Calculated properties

Crystal & Case & Method & Remark & Domain-wall propagation barrier in the absence of the defect, at equal wall area [eV] \\
\hline
Mg substituting for Al paired with an N vacancy at the 180° domain wall on (11$\bar{2}$0) in wurtzite AlN & inversion boundary with armchair geometry, translated as a flat plane, one defect of charge +2 per 107 Å² of boundary, on sites (0.333, 0.667, 0) and (-0.333, 0.333, 0) of the nonpolar prototype cell & PBEsol on r²SCAN+rVV10 geometries & not checked against measurements & 1.873 \\
Zr on the Zn site at the 180° domain boundary on the (21$\bar{3}$0) plane in wurtzite ZnO & IDB* inversion domain boundary, kinks every 2½ unit cells, wall step by motion of these kinks, defect charge +2, 1 defect per 89 Å² of wall & LDA on r²SCAN+rVV10 geometries & not checked against measurements & 0.524 \\
Gd in place of Hf at the 180° domain wall on (110) in polar orthorhombic (Pca21) Hf0.5Zr0.5O2 & with the tetragonal pattern reversed and the polar layers in register, cations ordered in planes that alternate along c, charge -1, defect at (0, 0, 0) of the non-polar parent's cell, one defect per 74 Å² of wall, wall moving with oxygen crossing the cation plane & PBEsol on r²SCAN+rVV10 geometries & not checked against measurements; depends on the cell's width & 0.256 \\